r2SCAN predicts that an In atom occupying a Sn lattice site (In$_{Sn}$) in Y$_5$Ga$_2$Sn (Fmmm) (substitution level 1/4) has a substitution energy E$_{sub}$ of 0.72 eV.
DD-RSH-CAM gives a neutral Mg vacancy in MgZnSSe (P63mc) (32-atom cell) (remark: doubtful: the moment doesn't fit the electron count, so bands are partly filled on this k-mesh) a computed largest E$_g$ near the Fermi energy of 2.623 eV, a computed occupied-unoccupied gap of 0.000 eV, a total spin magnetic moment of the cell of 1 Bohr magnetons and a maximum atom-resolved spin moment of 0.261 Bohr magnetons.
HSE06 predicts that a neutral O interstitial (O$_{i}$) in Pb$_2$AlTaO$_6$ (Fm$\bar{3}$m) (30-atom supercell, elemental reference states) has an E$_f$ of 2.19 eV.
r2SCAN predicts that a (110)-oriented WFePt$_2$ surface (P4/mmm) (7.7 Å thick film) has a density of states within about 0.2 eV of the Fermi energy of 0.639 states/eV per atom, a spin polarization P close to the Fermi level of -27.09 % and a maximum atom-resolved spin moment of 3.388 Bohr magnetons.